1. AlN, nearest-neighbor B_Al–N_i pair, charge state +3: r2SCAN meta-GGA q_Bader(Al) averaged over 7 atoms 3.2 Å from the defect center 2.39 e, q_Bader(Al) for one atom 3.3 Å from the defect center 2.40 e, q_Bader(Al) for one atom 3.4 Å from the defect center 2.40 e, q_Bader(N) for one atom 3.7 Å from the defect center -2.39 e, q_Bader(N) for one atom 3.8 Å from the defect center -2.38 e
2. hydroxylated α-Al2O3(0001) with 15.3 bridge-bonded OH per nm², after HCl adsorption of 2.9 per nm², reaction HCl(g) → HCl(surface, split or whole), 1.37 nm² supercell: r2SCAN+rVV10 (remark: not checked against measurements) average ΔE of reaction over the coverage range from zero to the present coverage -0.79 eV, mean ΔE_rxn from 1.5 nm⁻² up to this coverage -0.65 eV
3. rutile TiO2 with 1 Be for Ti and 1 O vacancy in 8 formula units, lowest arrangement found, stress-free, space group P1, the ideal rutile cell's axes a ≤ b: PBEsol on r2SCAN+rVV10 geometries (remark: not checked against measurements) average BEC of Be along a 2.31 e, mean beryllium dynamical effective charge along the b axis 1.69 e, mean Z*_cc(Be) 2.61 e, average BEC of Ti along a 5.39 e, mean titanium dynamical effective charge along the b axis 5.38 e, mean Z*_cc(Ti) 6.28 e
4. CH3CCHCC* → CH3CCH* + C2* on Mo(321): harmonic transition-state theory on r2SCAN+rVV10//rev-vdW-DF2 (remark: the same calculation in rev-vdW-DF2 missed its lab check on barriers; the barrier may be far too high, as the path may not begin at the reactant's lowest pose) base-10 logarithm of the forward reaction rate constant in s⁻¹ at 200 °C 6.3, base-10 logarithm of the forward reaction rate constant in s⁻¹ at 300 °C 7.4, base-10 logarithm of the forward reaction rate constant in s⁻¹ at 400 °C 8.2, log10(k_rev/s⁻¹) at 300 °C, per site at unit coverages 0.0
5. gas-phase reaction WH2F2⁻ → WH2F + F⁻: ωB97M-V//ωB97X-D3(BJ) (remark: not checked against measurements; a ground state's spin is unsure) E_diss at 0 K 3.42 eV
6. α-cristobalite SiO2(101) with 4.9 single silanols per nm², etch step (*O)2SiF2 + HF(g) + HF(g) → (*O)SiF3 + *OH + HF(g) (HF breaking the Si-O back bond, with a second HF as the proton's relay; once the site has reacted with 1 HF), 1.63 nm² cell: transition-state theory on HSE06-D3(BJ)//r2SCAN+rVV10 (remark: r2SCAN+rVV10 missed its lab check on barriers; a higher saddle may lie on the way) log10 of the surface reaction rate constant in s⁻¹ at 25 °C, from the adsorbed state -13.3, log10 of the surface reaction rate constant in s⁻¹ at 250 °C, from the adsorbed state -2.7, log10 of the surface reaction rate constant in s⁻¹ at 600 °C, from the adsorbed state 2.9
7. Ta in hcp Ru at the symmetric tilt grain boundary with boundary plane (20-21) and rotation axis [1-210], areal solute density 1/0.72 nm⁻²: RPBE (remark: the same calculation in r2SCAN missed its lab check) min E_seg vs. substitutional solute in bulk Ru (E_seg < 0: segregation favored) -0.51 eV
8. otherwise hydrogen-terminated Si(001) 2x1 surface, reaction SiHCl3(g) → SiHCl2* + Cl* (dissociative adsorption) at neighbouring atoms of two dimers in one row (bare Ge and bare Ge), 2.36 nm² supercell: transition-state theory on HSE06-D3(BJ)//r2SCAN+rVV10 (remark: r2SCAN+rVV10 missed its lab check on barriers) log10 of the surface reaction rate constant in s⁻¹, starting from the adsorbed state, at 800 °C 10.6, log10 of the surface reaction rate constant in s⁻¹, starting from the adsorbed state, at 1000 °C 10.8
9. clean, flat (001) facet of MnP-structured NiSi with Si termination, terminated with the top layer 0.59 Å above the next ((Ni)) layer, (1×1) surface cell: r2SCAN meta-GGA (remark: not checked against measurements; the bare face reconstructs in a wider cell) R_inter (fraction of electrons reflected into another band) 0.15
10. trigonally bonded (sp²) a-BN, reaction B-N + HF → B-F + H-N of one molecule with one B-N bond, in the transition state of attack at B bonded to 3 N, leaving N bonded to 3 B at 102° and 143° to the reacting bond, a single 1.48 Å bond selected for low TS energy: r2SCAN+rVV10 (remark: the glass is a bond-switching model; the highest of 2 saddles; the H passes by way of another atom) net Bader charge of the boron atom under attack 2.30 e, Bader effective charge of the departing N atom -2.24 e, Bader charge of the fluorine from the molecule -0.77 e, net Bader charge on the transferring H 0.69 e
11. O2 adsorbed on hydroxylated bixbyite Y2O3(111) with 3.1 × 10¹⁴ bridging OH per cm², not dissociated, surface concentration 0.52E14 cm-2: r2SCAN+rVV10 (remark: the gap nearly closes, so it's sensitive to the cell and method) net Bader charge of the adsorbate -0.11 e, adsorption-induced change in vacuum level, ΔE_vac 0.00 eV, adsorbate spin magnetic moment from Hirshfeld partitioning (absolute value) 1.86 Bohr magnetons
12. HfO2:(Lu,Nb) in the polar Pca2₁ phase, on 3.12% and 3.12% of cation sites respectively, zero stress, one Hf30LuNbO64 special quasirandom structure (SQS): r2SCAN+rVV10 theoretical density 10.404 g/cc, effective polar optical phonon frequency 309 1/cm